Calculated properties

vacuum-separated Hf₀.₅Zr₀.₅O₂ (101) slab containing 8 cation planes and constructed from the non-centrosymmetric orthorhombic structure (space group Pca2_1), spontaneous polarization along c, Hf/Zr/Hf/Zr plane sequence, top and bottom surfaces each with 1 HF added per 37 Å² | one-shot HSE06 on r2SCAN+rVV10 orbitals and geometries (remark: not checked against measurements; it may have no barrier to the lower form; sensitive to the arrangement of H; only metastable; the k-mesh can miss a band edge) | electron affinity from the bulk CBM at the positive polar surface 1.72 eV | χ (bulk CBM, P⁻ surface) 3.93 eV
In-Ga-Zn oxide (amorphous, 2:1:2 metal atomic ratio), O atom (neighbours Ga at 1.95 Å (which has 5 O), Zn at 1.96 Å (4 O), Zn at 2.00 Å (4 O), In at 2.10 Å (4 O)), pristine structure from quench run 7 | LAK ΔSCF on r2SCAN geometries (remark: not checked against measurements; a learned potential made the glass) | ΔBE(O 1s) relative to the O mean in the defect-free film 0.56 eV
reaction Al(EtCp)Cl2* → AlCl2* + (EtCp)* on Al/Ru-terminated RuAl(110) | harmonic transition-state theory on RPBE//rev-vdW-DF2 (remark: an adsorbate's ring lies on the surface, and has nearly left its metal) | base-10 logarithm of the forward reaction rate constant in s⁻¹ at 200 °C 10.8 | base-10 logarithm of the forward reaction rate constant in s⁻¹ at 300 °C 11.3 | base-10 logarithm of the forward reaction rate constant in s⁻¹ at 400 °C 11.7
bare Si0.5Ge0.5(100), with buckled dimers (p(2×2)), Br atom (bonded to Si of the surface) of reacted HBr (split into Br (on Si) and H (on Ge)), coverage 0.82 per nm² | r2SCAN+rVV10 (remark: one random arrangement of the alloy; other products may be lower) | Br–Si bond length to the surface 2.25 angstrom | height h above the top non-H atom of the adsorbate-free slab 1.6 angstrom
Si2N2O [Cmc21], vanadium (V, which isn't a vacancy) on Si's site, charge -2, spin 3/2, about C1 symmetry, nucleus: Si with 1 O at 1.65 Å and 3 N at 1.65 to 1.76 Å, 2.99 Å from the atom with the most spin | HSE06 hybrid DFT | spin-up minus spin-down electron count in the atom's Voronoi cell 0.019 electrons | net s-electron spin within the atom's projector augmented-wave sphere 0.003 electrons | p-orbital spin population in the atom's PAW sphere 0.004 electrons | Nd↑ − Nd↓ in the atom's PAW sphere 0.004 electrons
Ir(acac)(CO)₂(a) → Ir(acac)(CO)(a) + CO(a) over Ir(111) carrying a preadsorbed Al layer of 11.2 per nm², 1.61 nm² cell, acac: acetylacetonate | RPBE//rev-vdW-DF2 (remark: the surface itself rearranges; the search may have missed a lower arrangement of the layer; a lower path, on which other bonds change too, may exist; DFT didn't follow the whole path; it binds differently on the clean surface) | ETS(covered) − ETS(clean), both relative to the gas phase -1.14 eV
amorphous In-Zn-O with In:Zn = 1:5, O atom (bonded to 2 In and 2 Zn; 2.83 Å from the defect) at interstitial H (charge -1; as H on metal; nearest metals Zn at 1.6 Å, Zn at 1.7 Å, Zn at 2.4 Å, Zn at 2.5 Å and In at 3.1 Å) | HSE06 on r2SCAN geometries (remark: such values missed their lab check; a learned potential made the glass; usually not the lowest form at this charge) | C_Q (e²qQ/h) of ¹⁷O 3.20 MHz
interstitial H near the Ge(001)/Al₂O₃ interface, 0.2 Å into the Ge from interface 1, the upper (001) face of Ge against Al2O3, bonded to 1 O at charge +1, bonded to 1 Ge at charge -1 | HISS (remark: one site in one model; one charge is only metastable; not converged with the cell's size; its depth differs with its charge; the same calculation in HSE06 missed its lab check) | Fermi energy relative to the Ge VBM at which charge states +1 and 0 are equally stable 1.65 eV
wurtzite ZnO [P6₃mc], vanadium incorporated on the Zn sublattice, 1 × 10^20 defects per cm^3, each with charge +1 and 2 unpaired electrons, no phonon scattering by free carriers | HSE06 (partly with r2SCAN force constants) + T-matrix and Boltzmann transport (remark: the same calculation in r2SCAN missed its lab check on dopants that give free carriers; leaves out scattering by the defect's spin or reorientation; the longest shear waves are probably too slow) | mean phonon-defect scattering rate at 0.5 THz (mass perturbation only) 0.00053 ns⁻¹ | mean phonon-defect scattering rate at 1 THz (mass perturbation only) 0.0079 ns⁻¹
entrance-channel complex of the gas-phase MoI₄ + HCOOH → Mo(HCOO)I₃ + HI protolysis, total spin 1 | ωB97X-D3(BJ) | entropy difference ΔS vs. free reactants (298 K, 1 bar) -147.5 J/(mol K) | Σq_Hirshfeld (atoms of reactant 1) -0.15 e | α minus β electron population on the first reactant's atoms 1.96
LaAlO₃ glass, one Ar atom, at one cell's bottleneck, in a ring of 3 Al, 2 La and 5 O atoms, centred 1.95 Å from the nearest atom of the undisturbed glass, closest contact Ar to O 2.56 Å | r2SCAN+rVV10 (remark: not checked against measurements; a learned potential made the glass; bonds of the glass change) | overall permeation barrier along the optimal minimum-energy path (MEP) through the glass, referenced to the isolated gas species 2.92 eV | percolation barrier for diffusion through the glass, measured from the deepest site 2.08 eV | ΔE_ZPE for the barrier to permeation 0.03 eV
Cu [Fm3̄m], cleavage through a sheet of interstitial H in the (111) plane, H areal density 2.01 nm⁻², i.e. 1 per 9 in-plane primitive cells, uncharged cell, interlayer spacing 2.06 Å at the cut | PBEsol on rescaled r2SCAN geometries (remark: not checked against measurements) | ideal work of separation to form two relaxed surfaces 3.07 J m⁻²
In-Ga-Zn oxide (amorphous, 1:1:2 metal atomic ratio), O atom (bonded to 1 In, 1 Ga and 1 Zn; 3.50 Å from the defect) at an O vacancy holding two H (charge +2; as one H on metal and a hydroxyl; the missing O was bonded to 2 In and 2 Zn; nearest metals Zn at 1.9 Å, In at 2.2 Å, In at 2.5 Å, Zn at 2.6 Å and Ga at 3.3 Å) | HSE06 on r2SCAN geometries (remark: such values missed their lab check; a learned potential made the glass) | C_Q (e²qQ/h) of ¹⁷O 5.59 MHz
gaseous SiH(OSiH3), name: hydrido(siloxo)silicon | binary-encounter-Bethe (BEB) theory on G0W0 levels//ωB97X-D3(BJ) (remark: not checked against measurements) | electron kinetic energy at the ionisation cross-section peak (E_peak) 66 eV
MoN [Pnma], Os diffusion via vacancies, substituting for Mo, with an Mo vacancy partner, cell setting b < c < a | optB86b-vdW on r2SCAN geometries (remark: not checked against measurements; the perfect host can distort, which makes this less sure; activation energies built on it missed their lab check) | energy barrier for migration parallel to [100] 3.15 eV | upper bound on the 3D migration barrier 3.15 eV | highest transition-state energy among the impurity hops, referenced to the ground-state impurity–vacancy complex 1.67 eV
Re cluster (n = 2) deposited on α-cristobalite SiO₂(101) with 4.9 Q³ (single) silanols per nm², adsorbed without reacting with the surface | DFT (PBEsol) (remark: the same calculation in r2SCAN+rVV10 missed its lab check; rests on an intact structure that is metastable against reacting with the surface) | energy difference between heaped or upright and flat-lying structures (former minus latter) -0.59 eV
a C dangling bond (backed by three Si) near the interface of SiO2 on the polar faces of 4H-SiC, 0.8 Å into the 4H-SiC from interface 2, the C face, (000-1), of 4H-SiC against SiO2, total charge 0, reaction: C• + H2S → C-SH + H | LC-ωPBE (remark: one path at one site in one model; the bonds that change differ from those named; not checked against measurements) | barrier for the forward reaction 2.27 eV
hydroxylated m-HfO₂(001) with 7.6 bridging OH/nm², band of the bend of OH bonded to two Hf (the 2nd highest in wavenumber of 4 such; one mode per cell) at the reacting site after the step O-H* + O-HfCl3* → (O)2HfCl2* + HCl (earlier: HfCl4 binds at O-H and loses Cl as HCl; one surface proton had also moved), slab model with a cell area of 1.1 nm² | DFT (PBEsol) (remark: not checked against measurements; the product may have lower forms) | infrared band strength per cell for out-of-plane polarisation 22 km/mol
regular Zr-O bonding site near the all-amorphous interface of ZrO₂ on Al₂O₃, 1.3 Å into the amorphous ZrO2 from interface 1, total charge 0, reaction: Zr-O + H2 → Zr-H + H-O | HSE06 hybrid DFT (remark: one path at one site in one model; an end point may not be fully relaxed; more than one step, with one saddle converged; not checked against measurements) | barrier for the forward reaction 0.40 eV
bare Ta(110) surface, Cl atom (in Cl2Ti; bonded to Ti, and to 2 Ta of the surface; one of 2 alike) of the adsorbed product of the step TiCl3* → TiCl2* + Cl* (earlier: TiCl4 dissociates at its bond to Cl), coverage = 0.81/nm2 | r2SCAN+rVV10 (remark: may be in another magnetic state; the product may have lower forms) | r(Cl-Ti) 2.41 angstrom | minimum Cl–Ta bond distance to the substrate 2.65 angstrom | longest adsorbate–surface Cl–Ta bond 2.70 angstrom | height h above the top non-H atom of the adsorbate-free slab 2.4 angstrom
ZnO:Mo (P63mc, [Mo] = 2.6×10²¹ cm⁻³, 6.25% of Zn sites), periodic charge-neutral dopants, lattice of the undoped crystal from r2SCAN, site point group m, no spin-orbit coupling | HSE06 on r2SCAN geometries (remark: not checked against measurements; another form is close in energy, and other methods may prefer it; unreliable, as the coarse k-mesh may polarize the carriers falsely) | magnetic moment per dopant atom 3.13 Bohr magnetons | local magnetic moment of Mo 2.39 Bohr magnetons | local magnetic moment on the neighbors of Mo 0.18 Bohr magnetons
single Pb atom on freestanding pristine monolayer 1H-MoSe₂ | rev-vdW-DF2 on r2SCAN+rVV10 geometries (remark: not checked against measurements; assumes that the spin changes freely) | energy barrier for passing through the monolayer from the landing site 5.38 eV
uncovered (110) surface of SnO₂ with the rutile structure, ordered monolayer of the phosphonic acid C11H23O3P (R-PO(OH)2 → RPO3H* + H*, R = undec-10-enyl, H* on a surface anion) | rev-vdW-DF2 (remark: not checked against measurements; sensitive to the slab's thickness; a small difference, which magnifies errors; at one density or more, not every molecule is bonded to the surface; at one density or more, protons moved, so the layer isn't quite the equation's product; at one density or more, a proton has passed between the heads, so the equation gives their average form) | reaction energy ΔEr per molecule inserted into the monolayer (from 3.11 to 4.66 molecules/nm², negative if downhill) -1.8 eV
the reaction CH3OH* → CH3* + OH* on Ru(0001) precovered with 1.9 (MeCp) per nm², 1.59 nm² cell | harmonic transition-state theory on optB88-vdW//rev-vdW-DF2 (remark: the same calculation in rev-vdW-DF2 missed its lab check on clean surfaces' barriers) | base-10 logarithm of the forward reaction rate constant in s⁻¹ at 200 °C -0.6 | base-10 logarithm of the forward reaction rate constant in s⁻¹ at 300 °C 1.8 | base-10 logarithm of the forward reaction rate constant in s⁻¹ at 400 °C 3.6 | log10 of the reverse reaction rate per site in s⁻¹ at unit coverages and 300 °C -6.2 | log10 of the unblocked reaction probability per gas-surface encounter at 300 °C (no blocking by the layer) -8.9